DFT results

r2SCAN predicts that S solute at the CSL-matched Mo(110)‖Ru(0001) interface (substituting on the most compressed Mo site, one solute atom per 1.05 nm², matched at 15:16 surface cells, rotated by 24.7°, Ru strained by 3% and 0.9%) (remark: not checked against measurements; an idealized interface, with no sites tried inside the Ru) has a ΔE$_{seg}$ (bulk Mo substitutional reference, negative = exothermic segregation) of -0.90 eV.